* cubic gallium phosphide, interstitial Cl atom (Cl_i), with the pure elements as reservoirs: HSE06 (remark: a lower state may be missing; not checked against measurements) formation energy (E_F = E_g/2) 2.57 eV, thermodynamically stable charge state at E_F = E_VBM + E_g/2 1 e, formation energy (charge +1, Fermi level at VBM) 1.44 eV, formation energy (charge -1, Fermi level at VBM) 4.66 eV
* rutile germanium dioxide [P4_2/mnm], interstitial P atom (P_i), with the pure elements as reservoirs: rev-vdW-DF2 with HSE06 band edges (remark: a lower state may be missing; an unsure finite-size correction; not checked against measurements) formation energy (E_F = E_g/2) 1.92 eV, thermodynamically stable charge state at E_F = E_VBM + E_g/2 5 e